First-principles data

According to r²SCAN+rVV10, a (1 0 0) slab of Ge3NiSr [I4mm] (slab thickness = 6.5 Å) (remark: doubtful) has a DOS near E_F (about ±0.2 eV) of 0.447 states/eV per atom.
According to HISS, a (11-20) slab of Cu4Pt3 [R3m] (slab thickness = 4.0 Å) has a DOS near E_F (about ±0.2 eV) of 0.469 states/eV per atom.